Computed values

Within r²SCAN, SmNbO4 (samarium orthoniobate) (C2/c, no. 15) (remark: 4f levels left out) is found to have a ∂E_g/∂p of -14.9 meV/GPa, a calculated volume deformation potential of the band gap a_V of 2.00 eV, a calculated dE_g^dir/d ln V of -0.77 eV and a hydrostatic bulk modulus of 134 GPa.
Within r2SCAN+rVV10, C4H6Cl2N2OV (P-1) is found to have a ∂E_g/∂p of -52.9 meV/GPa, a calculated volume deformation potential of the band gap a_V of 0.54 eV, a calculated dE_g^dir/d ln V of 0.58 eV, a d(log moment)/d(log volume) of 0.03 and a hydrostatic bulk modulus of 10.2 GPa.
Within r²SCAN, MgS (magnesium monosulfide) (R3m, no. 160) is found to have a ∂E_g/∂p of 85.9 meV/GPa, a calculated volume deformation potential of the band gap a_V of -5.14 eV, a calculated dE_g^dir/d ln V of -5.14 eV and a hydrostatic bulk modulus of 59.8 GPa. When MgS (Fm-3m) is measured, the bulk modulus is 78.9 GPa.
Sr2CrN3 (P-1) was studied in r²SCAN, where its ∂E_g/∂p equals -11.1 meV/GPa, its calculated volume deformation potential of the band gap a_V equals 1.06 eV, its calculated dE_g^dir/d ln V equals 1.02 eV and its hydrostatic bulk modulus equals 94.8 GPa.
Within r2SCAN+rVV10, KAg2NbSe4 (Ama2) is found to have a ∂E_g/∂p of -84.6 meV/GPa, a calculated volume deformation potential of the band gap a_V of 1.63 eV, a calculated dE_g^dir/d ln V of 1.62 eV and a hydrostatic bulk modulus of 19.3 GPa.
VNbSr4O8 (Cmmm, no. 65) was studied in r2SCAN+U, where its ∂E_g/∂p equals -16.8 meV/GPa, its calculated volume deformation potential of the band gap a_V equals 2.23 eV, its calculated dE_g^dir/d ln V equals 1.47 eV, its d(log moment)/d(log volume) equals 0.33 and its hydrostatic bulk modulus equals 133 GPa.
C5H2N4 (Pca2_1, no. 29) was studied in r2SCAN+rVV10, where its ∂E_g/∂p equals -120 meV/GPa, its calculated volume deformation potential of the band gap a_V equals 2.09 eV, its calculated dE_g^dir/d ln V equals 2.09 eV and its hydrostatic bulk modulus equals 17.5 GPa.
Within r2SCAN+rVV10, SnYCsBr6 (P312, no. 149) is found to have a ∂E_g/∂p of -598 meV/GPa, a calculated volume deformation potential of the band gap a_V of 3.71 eV, a calculated dE_g^dir/d ln V of 3.71 eV and a hydrostatic bulk modulus of 6.2 GPa.
Within r²SCAN, Cu2SiS3 (Cmc2_1, no. 36) is found to have a ∂E_g/∂p of 7.7 meV/GPa, a calculated volume deformation potential of the band gap a_V of -0.68 eV, a calculated dE_g^dir/d ln V of -1.41 eV and a hydrostatic bulk modulus of 88.2 GPa.
LaYS3 (Pnma) was studied in r²SCAN, where its ∂E_g/∂p equals -27.2 meV/GPa, its calculated volume deformation potential of the band gap a_V equals 2.15 eV, its calculated dE_g^dir/d ln V equals 2.19 eV and its hydrostatic bulk modulus equals 79.0 GPa.
TmOI (thulium oxide iodide) (P4/nmm, no. 129) was studied in r2SCAN+rVV10 (remark: 4f levels left out), where its ∂E_g/∂p equals 3.4 meV/GPa, its calculated volume deformation potential of the band gap a_V equals -0.10 eV, its calculated dE_g^dir/d ln V equals 2.12 eV and its hydrostatic bulk modulus equals 29.6 GPa.
Within r2SCAN+U, Ag2ZnMnO4 (P2/m) is found to have a ∂E_g/∂p of 3.8 meV/GPa, a calculated volume deformation potential of the band gap a_V of -0.53 eV, a calculated dE_g^dir/d ln V of -0.58 eV, a d(log moment)/d(log volume) of 0.63 and a hydrostatic bulk modulus of 140 GPa.
Within r²SCAN, ZnRb2Si2O6 (C222_1, no. 20) is found to have a ∂E_g/∂p of 90.1 meV/GPa, a calculated volume deformation potential of the band gap a_V of -4.93 eV, a calculated dE_g^dir/d ln V of -4.24 eV and a hydrostatic bulk modulus of 54.7 GPa.
Within r2SCAN+U, Mo2Ca3O7 (Cc, no. 9) is found to have a ∂E_g/∂p of -5.4 meV/GPa, a calculated volume deformation potential of the band gap a_V of 0.83 eV, a calculated dE_g^dir/d ln V of 0.73 eV, a d(log moment)/d(log volume) of 0.35 and a hydrostatic bulk modulus of 155 GPa.
CuAgAsO4 (I-4, no. 82) was studied in r²SCAN, where its ∂E_g/∂p equals 31.9 meV/GPa, its calculated volume deformation potential of the band gap a_V equals -1.54 eV, its calculated dE_g^dir/d ln V equals -1.68 eV, its d(log moment)/d(log volume) equals 0.21 and its hydrostatic bulk modulus equals 48.3 GPa.
BaNiC2O6 (R-3, no. 148) was studied in r2SCAN+U, where its ∂E_g/∂p equals 17.8 meV/GPa, its calculated volume deformation potential of the band gap a_V equals -1.35 eV, its calculated dE_g^dir/d ln V equals -1.43 eV, its d(log moment)/d(log volume) equals 0.03 and its hydrostatic bulk modulus equals 75.8 GPa.
CdHg2MgTe4 (I-42m, no. 121) was studied in r2SCAN+rVV10, where its ∂E_g/∂p equals 71.0 meV/GPa, its calculated volume deformation potential of the band gap a_V equals -2.96 eV, its calculated dE_g^dir/d ln V equals -2.96 eV and its hydrostatic bulk modulus equals 41.7 GPa.
Dy2O3 (dysprosium sesquioxide) (P-3m1, no. 164) was studied in r²SCAN (remark: 4f levels left out), where its ∂E_g/∂p equals 12.2 meV/GPa, its calculated volume deformation potential of the band gap a_V equals -1.86 eV, its calculated dE_g^dir/d ln V equals -7.49 eV and its hydrostatic bulk modulus equals 153 GPa. In experiments on Dy2O3 (Mn2O3 type, Ia-3), the bulk modulus is 149.51 GPa (polycrystal, 298 K, isothermal, resonance).
Within r2SCAN+U, Mg14NiMnO16 (P4/mmm) is found to have a ∂E_g/∂p of -10.1 meV/GPa, a calculated volume deformation potential of the band gap a_V of 1.69 eV, a d(log moment)/d(log volume) of 0.04 and a hydrostatic bulk modulus of 168 GPa.
TaKB2O6 (Pmn2_1, no. 31) was studied in r²SCAN, where its ∂E_g/∂p equals 41.3 meV/GPa, its calculated volume deformation potential of the band gap a_V equals -2.02 eV, its calculated dE_g^dir/d ln V equals -2.33 eV and its hydrostatic bulk modulus equals 49.0 GPa.
Ti2Ca2BaH14 (I4/mmm, no. 139) was studied in r²SCAN, where its ∂E_g/∂p equals -4.8 meV/GPa, its calculated volume deformation potential of the band gap a_V equals 0.28 eV, its calculated dE_g^dir/d ln V equals -0.86 eV and its hydrostatic bulk modulus equals 58.3 GPa.
Within r²SCAN, Pb2Cd3Se4O12I2 (P2/c, no. 13) is found to have a ∂E_g/∂p of -67.9 meV/GPa, a calculated volume deformation potential of the band gap a_V of 1.80 eV and a hydrostatic bulk modulus of 26.6 GPa.
Within r2SCAN+rVV10, low-temperature germanium disulphide (Fdd2, no. 43) is found to have a ∂E_g/∂p of -6.4 meV/GPa, a calculated volume deformation potential of the band gap a_V of 0.13 eV, a calculated dE_g^dir/d ln V of 0.26 eV and a hydrostatic bulk modulus of 20.2 GPa. In experiments on GeS2 (amorphous), the bulk modulus is 13.5 GPa.
B-type erbium oxyorthosilicate was studied in r²SCAN (remark: 4f levels left out), where its ∂E_g/∂p equals 57.1 meV/GPa, its calculated volume deformation potential of the band gap a_V equals -5.60 eV, its calculated dE_g^dir/d ln V equals -5.76 eV and its hydrostatic bulk modulus equals 98.1 GPa.
WLa2BaO7 (P2_1/c, no. 14) was studied in r²SCAN, where its ∂E_g/∂p equals -22.1 meV/GPa, its calculated volume deformation potential of the band gap a_V equals 2.26 eV, its calculated dE_g^dir/d ln V equals 2.44 eV and its hydrostatic bulk modulus equals 102 GPa.
CuPS3 (C2/m, no. 12) was studied in r²SCAN, where its ∂E_g/∂p equals -20.1 meV/GPa, its calculated volume deformation potential of the band gap a_V equals 0.35 eV, its calculated dE_g^dir/d ln V equals -0.07 eV and its hydrostatic bulk modulus equals 17.4 GPa.
Mg4GeSi (P4/mmm, no. 123) was studied in r²SCAN, where its ∂E_g/∂p equals -18.6 meV/GPa, its calculated volume deformation potential of the band gap a_V equals 1.06 eV, its calculated dE_g^dir/d ln V equals 0.92 eV and its hydrostatic bulk modulus equals 57.0 GPa.
Within r2SCAN+rVV10, AuCs2PS4 (Pbcm, no. 57) is found to have a ∂E_g/∂p of -51.5 meV/GPa, a calculated volume deformation potential of the band gap a_V of 0.92 eV, a calculated dE_g^dir/d ln V of 0.92 eV and a hydrostatic bulk modulus of 17.9 GPa.
Within r2SCAN+rVV10, C5H9NO6S (P-1, no. 2) is found to have a ∂E_g/∂p of -117 meV/GPa, a calculated volume deformation potential of the band gap a_V of 1.63 eV, a calculated dE_g^dir/d ln V of 0.97 eV and a hydrostatic bulk modulus of 13.8 GPa.
Ti3TeS8 (R-3m, no. 166) was studied in r2SCAN+rVV10, where its ∂E_g/∂p equals -66.7 meV/GPa, its calculated volume deformation potential of the band gap a_V equals 1.90 eV, its calculated dE_g^dir/d ln V equals 4.93 eV and its hydrostatic bulk modulus equals 28.4 GPa.
NaGdGeO4 (Pnma) was studied in r²SCAN, where its ∂E_g/∂p equals 35.3 meV/GPa, its calculated volume deformation potential of the band gap a_V equals -3.23 eV, its calculated dE_g^dir/d ln V equals -2.89 eV, its d(log moment)/d(log volume) equals 0.02 and its hydrostatic bulk modulus equals 91.5 GPa.
Within r2SCAN+rVV10, C7H8ClN3O4 (Cc) is found to have a ∂E_g/∂p of -105 meV/GPa, a calculated volume deformation potential of the band gap a_V of 1.47 eV, a calculated dE_g^dir/d ln V of 1.47 eV and a hydrostatic bulk modulus of 14.0 GPa.